quartz (silicon dioxide) (P3221), V_{O}-V_{O} complex, net spin 1 μB at charge +3 and 0 μB at charge +2, in a metastable form at charge +2 / HISS (remark: one charge is never the lowest (negative U); an unsure charge correction; such values missed their lab check) / vertical emission energy if radiative (electron capture at charge +3) 3.42 eV / vertical photoionization energy (electron release from charge +2) 8.26 eV / vertical emission energy if radiative (hole capture at charge +2) 0.71 eV / vertical photoionization energy (hole release from charge +3) 5.56 eV
monoclinic hafnium dioxide, V_{O}-Sr_{Hf} complex, on the O site with 3 Hf neighbours at a mean 2.08 Å, net spin 0 μB at charge +2 and 1 μB at charge +1, in a metastable form at charge +1 / DD-r2SCAN (remark: one charge is never the lowest (negative U); such values missed their lab check) / vertical emission energy if radiative (electron capture at charge +2) 0.97 eV / vertical photoionization energy (electron release from charge +1) 3.67 eV
silicon, C_{i}-Al_{Si} complex, net spin 1 μB at charge 0 and 0 μB at charge -1, in a metastable form at charge 0 / HSE06 (remark: such energies were too low in their lab check) / vertical emission energy if radiative (electron capture at charge 0) 0.38 eV / vertical photoionization energy (electron release from charge -1) 0.59 eV / vertical emission energy if radiative (hole capture at charge -1) 0.55 eV / vertical photoionization energy (hole release from charge 0) 0.76 eV
cassiterite (stannic oxide), point defect Mn_{Sn}, net spin 4 μB at charge +1 and 3 μB at charge 0 / DD-r2SCAN (remark: such values missed their lab check) / vertical emission energy if radiative (electron capture at charge +1) 1.82 eV / vertical photoionization energy (hole release from charge +1) 2.17 eV